First-principles data

formula  case  method  remark  result
As in place of one N atom in the top plane of the TiN(100) surface  structural relaxation displaces arsenic from the site  BEEF-vdW on rescaled rev-vdW-DF2 geometries  the same calculation in rev-vdW-DF2 missed its lab check on pure metals  substitution energy (As taken from gaseous AsH3 minus 3/2 H2, N returned to gaseous NH3 minus 3/2 H2) -0.67 eV
gold in place of an tungsten atom in amorphous W<sub>2</sub>N  average over sites  DFT (r2SCAN)  not checked against measurements; a learned potential made the glass  substitution energy (against bulk Au and bulk W) 0.71 eV
Mo_Si in ScSi(010) (Sc-terminated, site depth 0.4 Å)  axes c < a < b  RPBE on rescaled rev-vdW-DF2 geometries  the same calculation in rev-vdW-DF2 missed its lab check on pure metals; run without spin, though it may be magnetic  substitution energy (Mo taken from solid Mo, Si returned to solid Si) 2.90 eV; segregation energy (from the like site 5.4 Å deep, negative if this site is favored) -0.19 eV
single germanium atom substituted into the copper lattice 5.4 Å beneath the (100) face  -  rev-vdW-DF2  this method missed its lab check on pure metals  substitution energy (Ge taken from solid Ge, Cu returned to solid Cu) -0.01 eV
Si-terminated NiSi<sub>2</sub>(111) surface with one Si atom at 1.4 Å depth replaced by I  -  RPBE on rescaled rev-vdW-DF2 geometries  the same calculation in rev-vdW-DF2 missed its lab check on pure metals; metastable, as the impurity lies over 1 eV lower away from the site  substitution energy (I taken from gaseous HI minus ½ H2, Si returned to solid Si) 4.42 eV; segregation energy (from the like site 4.6 Å deep, negative if this site is favored) 0.06 eV
δ-Ni<sub>2</sub>Si(100) slab in which one Si atom 0.6 Å below the Ni-terminated surface is replaced by Hf  indices refer to a cell with b < a < c  r2SCAN+rVV10 on rescaled rev-vdW-DF2 geometries  the same calculation in rev-vdW-DF2 missed its lab check on pure metals; the clean slab may be magnetic  substitution energy (Hf taken from solid Hf, Si returned to solid Si) 1.14 eV
NiAl(110) slab with one Sc atom substituted at the Al site 2.1 Å below its Al/Ni-terminated surface  -  RPBE on rescaled rev-vdW-DF2 geometries  the same calculation in rev-vdW-DF2 missed its lab check on pure metals  substitution energy (Sc taken from solid Sc, Al returned to solid Al) 0.44 eV; segregation energy (from the like site 4.2 Å deep, negative if this site is favored) -0.12 eV
Al-terminated RuAl(100) surface with one Al atom at 5.8 Å depth replaced by P  -  r2SCAN+rVV10 on rescaled rev-vdW-DF2 geometries  the same calculation in rev-vdW-DF2 missed its lab check on pure metals  substitution energy (P taken from gaseous PH3 minus 3/2 H2, Al returned to solid Al) -0.29 eV